Calculated properties

| Crystal | Symmetry | Method | Result |
|---|---|---|---|
| Cu3Sb | P21/c | DFT-PBEsol | density 8.16 g/cc; decomposition energy ΔE$_d$ (compound minus competing phases) 68 meV atom⁻¹; DOS at the Fermi level 0.32 per eV per atom |
| Mg$_4$PoSe$_3$ | P-3m1, trigonal | DFT-r2SCAN | density 5.01 g/cc; decomposition energy ΔE$_d$ (compound minus competing phases) 76 meV atom⁻¹; energy of cohesion 3.30 eV/atom |
| MnTi3GeO10 | C2/m | r2SCAN+U | density 4.33 g/cc; decomposition energy ΔE$_d$ (compound minus competing phases) 45 meV atom⁻¹ |
| Ba$_6$SrCuSn$_8$O$_{24}$ | Amm2, orthorhombic | r2SCANh | density 6.92 g/cc; decomposition energy ΔE$_d$ (compound minus competing phases) 39 meV atom⁻¹ |
| Cu$_2$ZnGeTe$_2$S$_2$ | P1, triclinic | r2SCAN+rVV10 | density 5.46 g/cc; decomposition energy ΔE$_d$ (compound minus competing phases) 54 meV atom⁻¹; energy of cohesion 3.48 eV/atom |
| BaIr$_3$O$_6$ | Cmcm, orthorhombic | DFT-r2SCAN | density 8.81 g/cc; decomposition energy ΔE$_d$ (compound minus competing phases) 110 meV atom⁻¹; energy of cohesion 5.28 eV/atom; DOS at the Fermi level 0.35 per eV per atom |
| Ni$_2$Ge$_2$Se$_3$S | Fmm2, orthorhombic | DFT-r2SCAN | density 5.28 g/cc; decomposition energy ΔE$_d$ (compound minus competing phases) 228 meV atom⁻¹; energy of cohesion 3.59 eV/atom; DOS at the Fermi level 0.42 per eV per atom |
| Co$_3$NiIr$_4$As$_{24}$ | R-3, rhombohedral | DFT-r2SCAN | density 7.87 g/cc; decomposition energy ΔE$_d$ (compound minus competing phases) 21 meV atom⁻¹; energy of cohesion 3.98 eV/atom; DOS at the Fermi level 0.23 per eV per atom |